Computed values

DFT (r2SCAN) run on hexagonal Mg7Sn (P-6m2, no. 187) finished: plasma frequency = 5.78 eV, √⟨v_F²⟩ = 8.46 ×10⁵ m/s, ρλ = 13.2 ×10⁻¹⁶ Ω m², min. plasma freq. = 5.66 eV, highest plasma frequency ωp in any direction = 6.01 eV, ρλ product along the best axis = 12.4 ×10⁻¹⁶ Ω m²
r2SCAN+rVV10 run on orthorhombic ordered LaTe0.2S0.8 (Immm, no. 71) finished: mean Bader charge on lanthanum atoms = 1.55 e, mean Bader charge on tellurium atoms = -1.45 e, mean Bader charge on sulfur atoms = -1.58 e
r2SCAN+U run on tetragonal ErCrO4 (I41/a, no. 88) finished: maximum atomic-sphere spin moment excluding 4f moments = 0.80 μ_B
DFT (r2SCAN) run on monoclinic Li2PdO3 (C2/m, no. 12) finished: volume per atom = 9 Å³/atom
DFT (r2SCAN) run on tetragonal Ti2CrCoRh2Al2 (P-4m2, no. 115) finished: plasma frequency = 0.89 eV, √⟨v_F²⟩ = 1.51 ×10⁵ m/s, ρλ = 107 ×10⁻¹⁶ Ω m², min. plasma freq. = 0.86 eV, highest plasma frequency ωp in any direction = 0.91 eV, ρλ product along the best axis = 102 ×10⁻¹⁶ Ω m²
r2SCAN+U run on triclinic KNa2BaFeTi3Si4O18 (P1, no. 1) finished: occupation n_3d per Ti atom = 1.9, Ti 3d-band center vs. VBM (occupied states) = -3.38 eV, occupation n_3p per Si atom = 0.9, Si 3p-band center vs. VBM (occupied states) = -4.76 eV, occupation n_2p per O atom = 5.1, O 2p-band center vs. VBM (occupied states) = -2.92 eV
DFT (r2SCAN) run on orthorhombic V3WFe2 (Cmmm, no. 65) finished: d ln μ/d ln V of the magnetic moment μ = 2.73, bulk modulus = 162 GPa
DFT (r2SCAN) run on rhombohedral CaPd(BO3)2 (R-3, no. 148) finished: ratio of bulk modulus to shear modulus = 2.18, longitudinal acoustic velocity = 7.18 km/s, transverse acoustic velocity = 3.83 km/s, vm = 4.28 km/s, T_Debye = 581 K, minimum lattice contribution to the thermal conductivity = 1.7 W/m-K